Computed values

Task: estimate the DFT-r2SCAN result for hexagonal NdRhSn [#189] (remark: 4f levels left out).
Answer: bandgap calculated with spin–orbit coupling (SOC) 0.00 eV

Q: What does DFT-r2SCAN give for tetragonal Y5Au4Ga [#123]?
A: The plasma frequency is 4.32 eV, the vF,rms is 5.55 ×10⁵ m/s, the ρ·λ is 15.6 ×10⁻¹⁶ Ω m², the lowest Drude plasma frequency is 3.49 eV, the max. plasma freq. is 4.68 eV and the product of resistivity and electron mean free path along the most favourable axis is 13.4 ×10⁻¹⁶ Ω m².

Q: What does DFT-r2SCAN give for the 99Ru Mössbauer spectrum of YHf3Ru4 [R-3m]?
A: The average isomer shift relative to Ru metal is -0.12 mm/s.

Q: What does DFT-r2SCAN give for hexagonal Nb2GaB [#194]?
A: The reflectivity for light of wavelength 450 nm is 47 %, the reflectivity for light of wavelength 550 nm is 45 %, the reflectivity for light of wavelength 633 nm is 47 % and the reflectivity for light of wavelength 650 nm is 47 %.

Q: What does DFT-r2SCAN give for tetragonal HoCr2Si2 [#139]?
A: The mean Bader atomic volume of holmium is 16.0 Å³, the mean Bader atomic volume of chromium is 13.3 Å³ and the mean Bader atomic volume of silicon is 20.5 Å³.

Q: What does DFT-r2SCAN give for monoclinic La8CoAg2 [#12]?
A: The mean Bader atomic volume of lanthanum is 29.9 Å³, the mean Bader atomic volume of cobalt is 29.7 Å³ and the mean Bader atomic volume of silver is 33.8 Å³.

Q: What does r2SCAN+U give for triclinic Li3Co9O16 [#1]?
A: The mean Bader atomic volume of lithium is 3.0 Å³, the mean Bader atomic volume of cobalt is 7.4 Å³ and the mean Bader atomic volume of oxygen is 11.3 Å³.

Task: estimate the DFT-r2SCAN result for orthorhombic Sc7Rh2Te2 [#44].
Answer: net spin moment 0.00 μB/atom

Task: estimate the DFT-r2SCAN result for Ba2Ru3O8 [C2/m].
Answer: hydrostatic pressure coefficient of the energy gap -5.4 meV/GPa, calculated dE_g/d ln V 0.61 eV, calculated hydrostatic deformation potential of the lowest direct gap (dE/d ln V) 0.50 eV, log-log slope of magnetic moment versus volume 0.54 and bulk modulus (K) 114 GPa

Task: estimate the r2SCAN+rVV10 result for trigonal Cs3Tl2MgBr9 [#164].
Answer: n(Cs 5p) per atom summed over filled states 6.0, EF-referenced center of mass of the occupied Cs 5p partial DOS -8.06 eV, n(Tl 6s) per atom summed over filled states 1.5, EF-referenced center of mass of the occupied Tl 6s partial DOS -5.32 eV, n(Tl 6p) per atom summed over filled states 1.2 and n(Br 4p) per atom summed over filled states 5.5

Task: estimate the DFT-r2SCAN result for cubic Y4RhAl12 [#229].
Answer: shortest Rh–Al distance 2.46 Å, Al–Al nearest-neighbor distance 2.83 Å and shortest Y–Al distance 3.04 Å

Task: estimate the r2SCAN+rVV10 shifted to the HSE06 gap result for orthorhombic CsAuS [#63].
Answer: RI at 589 nm (along a) 2.01, nb(589 nm) 2.28 and index of refraction for c-polarized light (589 nm) 2.43

Task: estimate the r2SCAN+rVV10 result for monoclinic SrSn3S4 [#6].
Answer: energy above the hull (EAH) 39 meV/atom, energy of cohesion 4.06 eV/atom, ρ 4.84 g/cm3 and SOC-corrected formation energy -0.970 eV/atom

Q: What does r2SCAN+rVV10 give for orthorhombic Sr4SbAsN [#63]?
A: The electronic density of states at the Fermi level N(EF) is 0.49 per eV per atom.

Q: What does DFT-r2SCAN give for monoclinic Cr2MnRh6 [#12]?
A: The main component Vzz of the EFG tensor at Cr is -0.93 ×10²¹ V/m², the EFG asymmetry parameter η at the Cr site is 0.01, the absolute value of the nuclear quadrupole coupling constant of chromium is 3.39 MHz, the Cr NQR frequency ν_NQR (highest line) is 1.69 MHz, the main component Vzz of the EFG tensor at Mn is -1.56 ×10²¹ V/m² and the EFG asymmetry parameter η at the Mn site is 0.10.

Task: estimate the DFT-r2SCAN result for trigonal KMnIrO6 [#149].
Answer: magnitude of the spin contribution to the manganese magnetic moment in the presence of SOC 2.30 μ_B and magnitude of the spin contribution to the iridium magnetic moment in the presence of SOC 0.59 μ_B